We ran r2SCAN meta-GGA on an O atom (bonded to 2 Ga and 1 Zn; 2.96 Å from the defect) at an O vacancy holding one H (charge -1; as H on metal; the missing O was bonded to 3 Ga; nearest metals Ga at 1.9 Å, Ga at 1.9 Å, Ga at 2.3 Å, Zn at 3.2 Å and Ga at 3.3 Å) in a-GaZnO (Ga:Zn = 2:1) (remark: not checked against measurements; a learned potential made the glass; metals trap two of the electrons, and in HSE06 such forms are almost never as stable as charge +1; without the cell's charged background, about 0.2 eV higher per unit of positive charge; with the core hole its sign may differ) and found that its initial-state oxygen 1s core-electron binding energy minus its mean value in the film without defects is 0.21 eV and its initial-state O 1s core-level shift (CLS) from the same atom's binding energy in the pristine structure is 0.21 eV.